First-principles data

| crystal | symmetry | case | method | remark | mean electron effective mass [electron masses] | observed |
|---|---|---|---|---|---|---|
| ordered BiSbS₁.₅Te₀.₂₅Se₁.₂₅ | Pm | - | PBE+D3(BJ) | - | 0.18 | - |
| Sn2Ge3Se2Te2S | Cm | - | PBEsol | doubtful: the gap is so narrow that the bands may be inverted | 0.23 | - |
| InTe | P6̄m2 | - | PBE+D3(BJ) | doubtful: the gap is so narrow that the bands may be inverted | 0.05 | InTe (tetragonal, I4/mcm): electron mass 0.09 m_e |
| Zn6Te2S3Se | Pmm2 | - | LDA | - | 0.12 | - |
| K2PdBrCl3 | Amm2 | - | PBEsol | - | 0.89 | - |
| ordered Ti₀.₅Zr₀.₅O₂ | P4/nbm | - | vdW-DF-cx | - | 3.09 | - |
| SnZnSe₂ | R3m | ultrathin sheet, 1-layer | PBE+D3 | - | 0.44 | - |
| ordered Mg₀.₄Hg₀.₄Zn₀.₂Te | Cm | - | WC | - | 0.07 | - |
| PbAl₂O₄ | Ama2 | - | PBEsol | - | 0.97 | - |
| BaTaSbO₆ | P312 | - | PBEsol | - | 0.56 | - |
| 3R-WS2 | R3m | sheet, 1 layer | rev-vdW-DF2 | - | 0.32 | - |
| Cu₂Bi₂Al₂S₃Cl₈ | P6₃/m | ultrathin sheet, 2-layer | vdW-DF-C09 | - | 0.52 | - |